First-principles data

* La2MgPtSe5 (Pc): r2SCAN+rVV10 cell volume per atom 24 A^3/atom
* LiAgGeO2 (I-4, #82): r2SCAN E_form -1.3 eV/atom